MoVIr2 (space group P4/mmm) | optB88-vdW | DOS within ~0.2 eV of E$_{F}$: 0.934 states/eV per atom | Fermi-surface average of v$_{F}$: 4.439 10⁵ m/s
orthorhombic MgPt$_{2}$Ni (space group Cmmm, #65) | MACE-MPA-0 (machine-learned potential) | B$_{0}$: 160 GPa
monoclinic Sn$_{5}$PbS$_{2}$Se$_{4}$ (space group C2/m, #12) | r2SCAN (remark: doubtful: the cell and its end members may not have kept one structure) | mixing enthalpy with respect to Immm Pb$_{3}$SSe$_{2}$ and Immm Sn$_{3}$SSe$_{2}$: 1.903 meV per atom
hexagonal Y$_{2}$Zn$_{2}$Te (space group P$\bar{6}$m2, #187) | PBEsol (remark: doubtful: two programs disagree under PBEsol) | unscreened plasma frequency along c: 2.047 eV
LaInO3 (space group P63/mmc), -3% uniaxial strain along [11-20], other dimensions held | LDA | strain-induced change in total energy: 10.40 meV per atom | uniaxial stress σ (positive in tension): -7.155 GPa
monoclinic Ba$_{3}$HfTi$_{2}$P$_{6}$ (space group C2/m, #12) | TM | average volume per atom: 23 A^3/atom
cubic ScRhNiZn (space group F$\bar{4}$3m, #216) | r2SCAN | E$_{f}$: -0.6 eV/atom
SrPbHg2O2S2 (space group P3m1) | rVV10 | B$_{0}$: 60 GPa
orthorhombic CsRbAu$_{2}$O$_{4}$ (space group Amm2, #38) | r2SCAN | direction-averaged optical dielectric constant: 3.344 | static refractive index n(0) averaged over directions: 1.829
tetragonal MoCu$_{6}$Zn (space group P4/mmm, #123) | PBEsol (remark: without LO-TO splitting) | ω$_{max}$(Γ): 251 cm^-1
Ta6NiPt3 (space group Amm2), +0.75% biaxial strain in the (100) plane | PBEsol (remark: without LO-TO splitting) | ω$_{max}$(Γ): 184 cm^-1
trigonal YTlPbI$_{6}$ (space group P312, #149) | LDA | direction-averaged hole mass m$_{h}$ (harmonic mean): 1.114 m₀